Computed values

| Formula | Space group | Theory | Result |
|---|---|---|---|
| Bi4SnSe7 | P-3m1 | r2SCAN+rVV10 | rms displacement at 298 K (Bi, c) 0.131 Å; rms displacement at 298 K (Bi, perpendicular to c) 0.104 Å; rms displacement at 298 K (Sn, c) 0.138 Å; rms displacement at 298 K (Sn, perpendicular to c) 0.111 Å; rms displacement at 298 K (Se, c) 0.118 Å; rms displacement at 298 K (Se, perpendicular to c) 0.099 Å |
| AuVS2 | P63/mmc | r2SCAN | rms displacement at 298 K (Au, c) 0.064 Å; rms displacement at 298 K (Au, perpendicular to c) 0.121 Å; rms displacement at 298 K (V, c) 0.059 Å; rms displacement at 298 K (V, perpendicular to c) 0.069 Å; rms displacement at 298 K (S, c) 0.062 Å; rms displacement at 298 K (S, perpendicular to c) 0.075 Å |
| Pb2OF2 | P4_2/nmc | r2SCAN | rms displacement at 298 K (Pb, c) 0.107 Å; rms displacement at 298 K (Pb, perpendicular to c) 0.107 Å; rms displacement at 298 K (O, c) 0.097 Å; rms displacement at 298 K (O, perpendicular to c) 0.118 Å; rms displacement at 298 K (F, c) 0.156 Å; rms displacement at 298 K (F, perpendicular to c) 0.151 Å |
| CdZn3O4 | Pmn21 | r2SCAN | rms displacement at 298 K (O, a) 0.090 Å; rms displacement at 298 K (O, b) 0.091 Å; rms displacement at 298 K (O, c) 0.096 Å |
| Ga2AlCrO6 | R3 | r2SCAN+U | rms displacement at 298 K (O, c) 0.066 Å; rms displacement at 298 K (O, perpendicular to c) 0.061 Å |
| BaSi6ON8 | Imm2 | r2SCAN | rms displacement at 298 K (Ba, a) 0.108 Å; rms displacement at 298 K (Ba, b) 0.106 Å; rms displacement at 298 K (Ba, c) 0.099 Å; rms displacement at 298 K (Si, a) 0.053 Å; rms displacement at 298 K (Si, b) 0.054 Å; rms displacement at 298 K (Si, c) 0.052 Å |
| chenite (Pb4Cu(SO4)2(OH)6) | - | r2SCAN | rms displacement at 298 K (Pb, a) 0.122 Å; rms displacement at 298 K (Pb, b) 0.114 Å; rms displacement at 298 K (Pb, c) 0.110 Å; rms displacement at 298 K (Cu, a) 0.102 Å; rms displacement at 298 K (Cu, b) 0.114 Å; rms displacement at 298 K (Cu, c) 0.118 Å |
| LiCa3RuO6 | R-3c | r2SCAN | rms displacement at 298 K (Li, c) 0.108 Å; rms displacement at 298 K (Li, perpendicular to c) 0.155 Å; rms displacement at 298 K (Ca, c) 0.076 Å; rms displacement at 298 K (Ca, perpendicular to c) 0.079 Å; rms displacement at 298 K (Ru, c) 0.058 Å; rms displacement at 298 K (Ru, perpendicular to c) 0.059 Å |
| alpha-MoB | - | r2SCAN | rms displacement at 298 K (Mo, c) 0.044 Å; rms displacement at 298 K (Mo, perpendicular to c) 0.046 Å; rms displacement at 298 K (B, c) 0.067 Å; rms displacement at 298 K (B, perpendicular to c) 0.059 Å |
| YPtIn | P-62m | r2SCAN | rms displacement at 298 K (Y, c) 0.083 Å; rms displacement at 298 K (Y, perpendicular to c) 0.089 Å; rms displacement at 298 K (Pt, c) 0.087 Å; rms displacement at 298 K (Pt, perpendicular to c) 0.085 Å; rms displacement at 298 K (In, c) 0.092 Å; rms displacement at 298 K (In, perpendicular to c) 0.083 Å |
| jervisite (NaScSi2O6) | - | r2SCAN | rms displacement at 298 K (Si, a) 0.062 Å; rms displacement at 298 K (Si, b) 0.069 Å; rms displacement at 298 K (Si, c) 0.062 Å; rms displacement at 298 K (O, a) 0.080 Å; rms displacement at 298 K (O, b) 0.088 Å; rms displacement at 298 K (O, c) 0.082 Å |
| Nb5B6 | Cmmm | r2SCAN | rms displacement at 298 K (Nb, a) 0.043 Å; rms displacement at 298 K (Nb, b) 0.044 Å; rms displacement at 298 K (Nb, c) 0.046 Å; rms displacement at 298 K (B, a) 0.059 Å; rms displacement at 298 K (B, b) 0.062 Å; rms displacement at 298 K (B, c) 0.061 Å |
| Hf2ON2 | I4/mmm | r2SCAN | rms displacement at 298 K (Hf, c) 0.067 Å; rms displacement at 298 K (Hf, perpendicular to c) 0.062 Å; rms displacement at 298 K (O, c) 0.073 Å; rms displacement at 298 K (O, perpendicular to c) 0.137 Å; rms displacement at 298 K (N, c) 0.096 Å; rms displacement at 298 K (N, perpendicular to c) 0.066 Å |
| LiSrGaN2 | C2/m | r2SCAN | rms displacement at 298 K (Li, a) 0.097 Å; rms displacement at 298 K (Li, b) 0.106 Å; rms displacement at 298 K (Li, c) 0.118 Å; rms displacement at 298 K (Sr, a) 0.084 Å; rms displacement at 298 K (Sr, b) 0.099 Å; rms displacement at 298 K (Sr, c) 0.081 Å |
| NiCoFeF6 | P4_2nm | r2SCAN+U | rms displacement at 298 K (F, c) 0.089 Å; rms displacement at 298 K (F, perpendicular to c) 0.112 Å |
| Na4P2S6 | C2/m | r2SCAN | rms displacement at 298 K (S, a) 0.128 Å; rms displacement at 298 K (S, b) 0.128 Å; rms displacement at 298 K (S, c) 0.126 Å |
| Sr-hardystonite (Sr2ZnSi2O7) | - | r2SCAN | rms displacement at 298 K (O, c) 0.086 Å; rms displacement at 298 K (O, perpendicular to c) 0.098 Å |
| ZnC6H2O4N2·2H2O | P-1 | r2SCAN+rVV10 | rms displacement at 298 K (O, a) 0.133 Å; rms displacement at 298 K (O, b) 0.125 Å; rms displacement at 298 K (O, c) 0.121 Å; rms displacement at 298 K (N, a) 0.116 Å; rms displacement at 298 K (N, b) 0.108 Å; rms displacement at 298 K (N, c) 0.083 Å |
| CrSnMoO6 | P42nm | r2SCAN+U | rms displacement at 298 K (O, c) 0.062 Å; rms displacement at 298 K (O, perpendicular to c) 0.072 Å |
| LaHf2F11 | Ibam | r2SCAN | rms displacement at 298 K (La, a) 0.073 Å; rms displacement at 298 K (La, b) 0.072 Å; rms displacement at 298 K (La, c) 0.069 Å; rms displacement at 298 K (Hf, a) 0.057 Å; rms displacement at 298 K (Hf, b) 0.061 Å; rms displacement at 298 K (Hf, c) 0.085 Å |
| SrYAgSe2S | Cmcm | r2SCAN | rms displacement at 298 K (S, a) 0.091 Å; rms displacement at 298 K (S, b) 0.101 Å; rms displacement at 298 K (S, c) 0.093 Å |
| Rb2CaEuSb2 | P-4m2 | r2SCAN+rVV10 | rms displacement at 298 K (Rb, c) 0.158 Å; rms displacement at 298 K (Rb, perpendicular to c) 0.212 Å; rms displacement at 298 K (Ca, c) 0.147 Å; rms displacement at 298 K (Ca, perpendicular to c) 0.121 Å; rms displacement at 298 K (Eu, c) 0.145 Å; rms displacement at 298 K (Eu, perpendicular to c) 0.118 Å |
| Sc2CO | R-3m | r2SCAN | rms displacement at 298 K (Sc, c) 0.057 Å; rms displacement at 298 K (Sc, perpendicular to c) 0.060 Å; rms displacement at 298 K (C, c) 0.064 Å; rms displacement at 298 K (C, perpendicular to c) 0.062 Å; rms displacement at 298 K (O, c) 0.070 Å; rms displacement at 298 K (O, perpendicular to c) 0.076 Å |
| Th2PON | P3m1 | r2SCAN | rms displacement at 298 K (Th, c) 0.059 Å; rms displacement at 298 K (Th, perpendicular to c) 0.059 Å; rms displacement at 298 K (P, c) 0.069 Å; rms displacement at 298 K (P, perpendicular to c) 0.074 Å; rms displacement at 298 K (O, c) 0.076 Å; rms displacement at 298 K (O, perpendicular to c) 0.079 Å |